DFT results

Q: What does r2SCAN meta-GGA give for Zr4Ni7PdSb4 (space group Cmc21) (far pair)?
A: The minimum Pd–Pd separation is 4.837 Å.

Q: What does r2SCAN meta-GGA give for In7PdSb8 (space group Cm, no. 8) (two dopants in close proximity)?
A: The minimum Pd–Pd separation is 4.723 Å.

Q: What does r2SCAN meta-GGA give for Sc2PdPt8Bi (space group I4/mmm, no. 139) (intermediate pair)?
A: The minimum Pd–Pd separation is 3.957 Å.

Task: estimate the r2SCAN meta-GGA result for PdPt9Al6 (space group Pm) (far pair).
Answer: minimum Pd–Pd separation 3.982 Å

Q: What does r2SCAN meta-GGA give for Fe7PdB4 (space group Immm) (close pair)?
A: The minimum Pd–Pd separation is 2.578 Å.

Task: estimate the DFT (PBEsol) result for Hf7PdN8 (space group P1, no. 1) (intermediate pair) (remark: doubtful: a label or description may not fit the structure that was computed).
Answer: minimum Pd–Pd separation 2.696 Å

Q: What does r2SCAN meta-GGA give for La6Sc3Pd2Ir10Sb9 (space group P2, no. 3) (dopants far apart)?
A: The minimum Pd–Pd separation is 6.419 Å.

Q: What does r2SCAN meta-GGA give for Mg7PdC4 (space group Immm, no. 71) (two dopants in close proximity)?
A: The minimum Pd–Pd separation is 2.583 Å.